Task: estimate the HSE06 result for C24H30N4NiO2 in #2.
Answer: calculated smallest valence-to-conduction band separation at the same k-point 3.45 eV and calculated SOC-corrected band gap 3.45 eV

Q: What does r2SCAN+rVV10 give for La4SrSe5 in #139?
A: The La–Se nearest-neighbor distance is 3.02 Å and the Sr–Se nearest-neighbor distance is 3.05 Å.

Q: What does r²SCAN give for Mo2W4VTa in #115?
A: The V/N is 16 Å3/atom.

Q: What does r2SCAN+rVV10 give for Pb9O4Br10 in #85?
A: The average volume of lead atoms by Bader partitioning is 25.4 Å³, the average volume of oxygen atoms by Bader partitioning is 13.1 Å³ and the average volume of bromine atoms by Bader partitioning is 34.4 Å³.

Q: What does r²SCAN give for VZr5Sb2 in #140?
A: The stiffness matrix element C11 is 214 GPa, the stiffness matrix element C12 is 73.9 GPa, the stiffness matrix element C13 is 52.1 GPa, the stiffness matrix element C33 is 173 GPa, the stiffness matrix element C44 is 31.4 GPa and the stiffness matrix element C66 is 81.0 GPa.

Task: estimate the r²SCAN result for Mg12Pr in #139.
Answer: real part of the dielectric constant at a wavelength of 633 nm -26 and ε″(633 nm) 25

Q: What does r²SCAN give for Pt4Cu7 in P1?
A: The formation energy is -0.1 eV atom⁻¹.

Task: estimate the r²SCAN result for Au2AgY3 in #123.
Answer: V/N 23 Å3/atom